Computed values

According to PBEsol+SOC, Co4IrNiAl2 (space group Cmmm) has a net moment of 0.4 μB per atom.